According to r2SCAN meta-GGA, Al2Ca3Ge3 (space group Cmcm) has a real part of the dielectric function at 633 nm of 15 and an imaginary part of the relative permittivity at 633 nm of 15. At the r²SCAN+rVV10 level, GaLa2Sb4 (space group P-4m2) shows a real part of the dielectric function at 633 nm of 10 and an imaginary part of the relative permittivity at 633 nm of 14. According to r2SCAN meta-GGA, AgSc2La (space group P4/mmm) has a real part of the dielectric function at 633 nm of -1.9 and an imaginary part of the relative permittivity at 633 nm of 20. According to r2SCAN meta-GGA, CoMnYP2 (space group I-4m2) has a real part of the dielectric function at 633 nm of 2.4 and an imaginary part of the relative permittivity at 633 nm of 17. At the r2SCAN meta-GGA level, MnMoLaSi2 (space group I-4m2) shows a real part of the dielectric function at 633 nm of 4.6 and an imaginary part of the relative permittivity at 633 nm of 21. At the r2SCAN meta-GGA level, MnFe (space group P4/mmm) shows a real part of the dielectric function at 633 nm of 7.0 and an imaginary part of the relative permittivity at 633 nm of 30. According to r2SCAN meta-GGA, Sc2WMoC3 (space group Cm) has a real part of the dielectric function at 633 nm of 1.1 and an imaginary part of the relative permittivity at 633 nm of 15. According to r2SCAN meta-GGA, La2PdPt3Ge4 (space group P-4m2) has a real part of the dielectric function at 633 nm of -2.9 and an imaginary part of the relative permittivity at 633 nm of 12. At the r2SCAN meta-GGA level, AlCuCoV (space group F-43m) shows a real part of the dielectric function at 633 nm of 6.2 and an imaginary part of the relative permittivity at 633 nm of 16. At the r2SCAN meta-GGA level, Zr2MgAs2 (space group P4/mbm) shows a real part of the dielectric function at 633 nm of 7.9 and an imaginary part of the relative permittivity at 633 nm of 18. According to r2SCAN meta-GGA, Pt3As2 (space group Ibam) has a real part of the dielectric function at 633 nm of -4.5 and an imaginary part of the relative permittivity at 633 nm of 21. According to r2SCAN meta-GGA, UPtCsO6 (space group Imma) has a real part of the dielectric function at 633 nm of 6.0 and an imaginary part of the relative permittivity at 633 nm of 0.55. According to r2SCAN meta-GGA, BaIr4Sn6 (space group I-42m) has a real part of the dielectric function at 633 nm of 21 and an imaginary part of the relative permittivity at 633 nm of 15. At the r2SCAN meta-GGA level, AlTi6Sb2 (space group P-62m) shows a real part of the dielectric function at 633 nm of 1.4 and an imaginary part of the relative permittivity at 633 nm of 16. According to r2SCAN meta-GGA, AuIrHf4 (space group P4/mmm) has a real part of the dielectric function at 633 nm of 2.6 and an imaginary part of the relative permittivity at 633 nm of 20. At the r2SCAN meta-GGA level, Ru2FeTa (space group P4/mmm) shows a real part of the dielectric function at 633 nm of 16 and an imaginary part of the relative permittivity at 633 nm of 39. At the r2SCAN meta-GGA level, Mo4NbHf (space group Cmmm) shows a real part of the dielectric function at 633 nm of 1.2 and an imaginary part of the relative permittivity at 633 nm of 30. According to r2SCAN meta-GGA, IrV2Si2 (space group P4/mbm) has a real part of the dielectric function at 633 nm of 10 and an imaginary part of the relative permittivity at 633 nm of 25. According to r2SCAN meta-GGA, Al5NiMnHf (space group I4mm) has a real part of the dielectric function at 633 nm of 1.9 and an imaginary part of the relative permittivity at 633 nm of 26. According to r²SCAN+rVV10, PdRbTe (space group C2/m) has a real part of the dielectric function at 633 nm of 2.8 and an imaginary part of the relative permittivity at 633 nm of 1.9. At the r2SCAN meta-GGA level, Pd5GeSi (space group P4/mmm) shows a real part of the dielectric function at 633 nm of -11 and an imaginary part of the relative permittivity at 633 nm of 24. According to r2SCAN meta-GGA, LaPd2Zn5 (space group Immm) has a real part of the dielectric function at 633 nm of -18 and an imaginary part of the relative permittivity at 633 nm of 13. At the r2SCAN meta-GGA level, GaCu3Sr (space group Imma) shows a real part of the dielectric function at 633 nm of -11 and an imaginary part of the relative permittivity at 633 nm of 10. At the r²SCAN+rVV10 level, CoAuTe4 (space group C2/m) shows a real part of the dielectric function at 633 nm of -7.7 and an imaginary part of the relative permittivity at 633 nm of 26. At the r2SCAN meta-GGA level, Hf2CaN3 (space group P6_3/mmc) shows a real part of the dielectric function at 633 nm of -0.95 and an imaginary part of the relative permittivity at 633 nm of 4.2. At the r2SCAN meta-GGA level, Sr3Au4In4 (space group Immm) shows a real part of the dielectric function at 633 nm of -4.9 and an imaginary part of the relative permittivity at 633 nm of 14. At the r2SCAN meta-GGA level, Fe7Ni (space group Im-3m) shows a real part of the dielectric function at 633 nm of -3.7 and an imaginary part of the relative permittivity at 633 nm of 19. According to r2SCAN meta-GGA, Co2RbAs2 (space group I4/mmm) has a real part of the dielectric function at 633 nm of -2.1 and an imaginary part of the relative permittivity at 633 nm of 15. According to r2SCAN meta-GGA, Sn2Ba3Ge2 (space group Immm) has a real part of the dielectric function at 633 nm of 8.9 and an imaginary part of the relative permittivity at 633 nm of 8.6. At the r2SCAN meta-GGA level, Ru3Mn (space group P6_3/mmc) shows a real part of the dielectric function at 633 nm of 9.1 and an imaginary part of the relative permittivity at 633 nm of 49. According to r2SCAN meta-GGA, Sn4Pd4La3 (space group Immm) has a real part of the dielectric function at 633 nm of -0.25 and an imaginary part of the relative permittivity at 633 nm of 18. At the r2SCAN meta-GGA level, Cu8Pd (space group I4/mmm) shows a real part of the dielectric function at 633 nm of -12 and an imaginary part of the relative permittivity at 633 nm of 12.